BaGaLaO₄ [P2₁2₁2₁, No. 19]
functional: HSE
magnetic moment: 0.00 Bohr magnetons per atom